Computed values

harmonic transition-state theory on rev-vdW-DF2 gives the reaction Ni(tmeda)Cl2* + Al(CH3)2Cl* → Ni(tmeda)Cl* + Al(CH3)2Cl2* on Al/Ni-terminated NiAl(110) (tmeda: tetramethylethylenediamine) (remark: this method missed its lab check on barriers; the path may rise further; only an estimate, as no saddle converged; further bonds break past the saddle) a log10 of the forward rate constant in s⁻¹ (200 °C, per site at unit coverages) of 5.9, a log10 of the forward rate constant in s⁻¹ (300 °C, per site at unit coverages) of 6.8, a log10 of the forward rate constant in s⁻¹ (400 °C, per site at unit coverages) of 7.4 and a log10 of the backward rate constant in s⁻¹ (300 °C, per site at unit coverages) of -0.9.
harmonic transition-state theory on rev-vdW-DF2 predicts that the elementary step Mo(CO)₂* + * → Mo(CO)* + CO* on Mo(110) (remark: this method missed its lab check on barriers; an earlier saddle may be higher; the saddle is mainly another motion than the bond's breaking) has a log10 of the forward rate constant in s⁻¹ (200 °C) of 8.6, a log10 of the forward rate constant in s⁻¹ (300 °C) of 9.3, a log10 of the forward rate constant in s⁻¹ (400 °C) of 9.9 and a log10 of the backward rate constant in s⁻¹ (300 °C, per site at unit coverages) of 12.7.
harmonic transition-state theory on r²SCAN+rVV10//rev-vdW-DF2 gives the dissociation of adsorbed OH into adsorbed H and O on Ru(101̄1) (remark: the same calculation in rev-vdW-DF2 missed its lab check on barriers) a log10 of the forward rate constant in s⁻¹ (200 °C) of 5.8, a log10 of the forward rate constant in s⁻¹ (300 °C) of 7.1, a log10 of the forward rate constant in s⁻¹ (400 °C) of 8.0 and a log10 of the backward rate constant in s⁻¹ (300 °C, per site at unit coverages) of 1.2.
harmonic transition-state theory on optB88-vdW//rev-vdW-DF2 gives *SiH₂ → *SiH + *H on C54-TiSi₂(111) (Si-terminated) (remark: the same calculation in rev-vdW-DF2 missed its lab check on barriers; the surface itself rearranges) a log10 of the forward rate constant in s⁻¹ (200 °C) of 8.1, a log10 of the forward rate constant in s⁻¹ (300 °C) of 8.9, a log10 of the forward rate constant in s⁻¹ (400 °C) of 9.4 and a log10 of the backward rate constant in s⁻¹ (300 °C, per site at unit coverages) of 9.3.
harmonic transition-state theory on r²SCAN+rVV10//rev-vdW-DF2 predicts that the reaction Si(CH3)3(OC(CF3)(CHC(CF3)(O)))* → hfac* + Si(CH3)3* on Cu(111) (hfac: hexafluoroacetylacetonate) (remark: the same calculation in rev-vdW-DF2 missed its lab check on barriers) has a log10 of the forward rate constant in s⁻¹ (200 °C) of -3.1, a log10 of the forward rate constant in s⁻¹ (300 °C) of -0.3, a log10 of the forward rate constant in s⁻¹ (400 °C) of 1.7, a log10 of the backward rate constant in s⁻¹ (300 °C, per site at unit coverages) of 3.1 and a log10 of the reaction probability per collision from the gas (300 °C) of -6.4.
harmonic transition-state theory on optB88-vdW//rev-vdW-DF2 gives CH₃C(CH)O(ads) → CH₃C(C)O(ads) + H(ads) on the Rh(111) surface (remark: the same calculation in rev-vdW-DF2 missed its lab check on barriers) a log10 of the forward rate constant in s⁻¹ (200 °C) of 7.2, a log10 of the forward rate constant in s⁻¹ (300 °C) of 8.2, a log10 of the forward rate constant in s⁻¹ (400 °C) of 9.0 and a log10 of the backward rate constant in s⁻¹ (300 °C, per site at unit coverages) of 8.3.
harmonic transition-state theory on r²SCAN+rVV10//rev-vdW-DF2 predicts that the reaction Ir(EtCp)(cod)* → Ir(cyclo[CH2CH2CHCHCH2CHCHCH])(EtCp)* + H* on Al/Ir-terminated IrAl(110) (cod: 1,5-cyclooctadiene) (remark: the same calculation in rev-vdW-DF2 missed its lab check on barriers) has a log10 of the forward rate constant in s⁻¹ (200 °C) of 9.5, a log10 of the forward rate constant in s⁻¹ (300 °C) of 10.1, a log10 of the forward rate constant in s⁻¹ (400 °C) of 10.6, a log10 of the backward rate constant in s⁻¹ (300 °C, per site at unit coverages) of -6.1 and a log10 of the reaction probability per collision from the gas (300 °C) of 0.0.
harmonic transition-state theory on r²SCAN+rVV10//rev-vdW-DF2 gives the reaction CH3NH* → CH2NH* + H* on Co/Si-terminated CoSi(100) (remark: the same calculation in rev-vdW-DF2 missed its lab check on barriers; the slab's lower magnetic state isn't used) a log10 of the forward rate constant in s⁻¹ (200 °C) of 5.2, a log10 of the forward rate constant in s⁻¹ (300 °C) of 6.5, a log10 of the forward rate constant in s⁻¹ (400 °C) of 7.4 and a log10 of the backward rate constant in s⁻¹ (300 °C, per site at unit coverages) of 8.3.
harmonic transition-state theory on RPBE//rev-vdW-DF2 predicts that *CH₂CH → *CH₂ + *CH on the Al-terminated (110) facet of Al₃Ta has a log10 of the forward rate constant in s⁻¹ (200 °C) of -2.6, a log10 of the forward rate constant in s⁻¹ (300 °C) of 0.0, a log10 of the forward rate constant in s⁻¹ (400 °C) of 1.9 and a log10 of the backward rate constant in s⁻¹ (300 °C, per site at unit coverages) of 1.9.
harmonic transition-state theory on rev-vdW-DF2 gives the reaction Zr(N(CH3)2)4* → Zr(CH3NCH2)(N(CH3)2)3* + H* on Si-terminated ZrSi2(021) (axes c < a < b) (remark: this method missed its lab check on barriers) a log10 of the forward rate constant in s⁻¹ (200 °C) of 4.1, a log10 of the forward rate constant in s⁻¹ (300 °C) of 5.6, a log10 of the forward rate constant in s⁻¹ (400 °C) of 6.6, a log10 of the backward rate constant in s⁻¹ (300 °C, per site at unit coverages) of -2.2 and a log10 of the reaction probability per collision from the gas (300 °C) of 0.0.
harmonic transition-state theory on r²SCAN+rVV10//rev-vdW-DF2 gives the SiI* → I* + Si* step on silicon-terminated Mo₃Si(110) (remark: the same calculation in rev-vdW-DF2 missed its lab check on barriers; the saddle has no imaginary mode on a rigid slab; the saddle is mainly another motion than the bond's breaking) a log10 of the forward rate constant in s⁻¹ (200 °C) of 10.8, a log10 of the forward rate constant in s⁻¹ (300 °C) of 11.1, a log10 of the forward rate constant in s⁻¹ (400 °C) of 11.3 and a log10 of the backward rate constant in s⁻¹ (300 °C, per site at unit coverages) of 7.6.
harmonic transition-state theory on rev-vdW-DF2 predicts that the reaction MoNI2* + H* → MoNI* + HI* on Mo/N-terminated β-Mo2N(001) (remark: this method missed its lab check on barriers; only an estimate, as no saddle converged) has a log10 of the forward rate constant in s⁻¹ (200 °C, per site at unit coverages) of -8.3, a log10 of the forward rate constant in s⁻¹ (300 °C, per site at unit coverages) of -4.6, a log10 of the forward rate constant in s⁻¹ (400 °C, per site at unit coverages) of -2.0 and a log10 of the backward rate constant in s⁻¹ (300 °C, per site at unit coverages) of 11.0.